DFT results

Q: What does DFT (r2SCAN) give for Sc2Ru3Si4 (space group C2/c, monoclinic)?
A: The G is 102 GPa and the Young's modulus E is 258 GPa.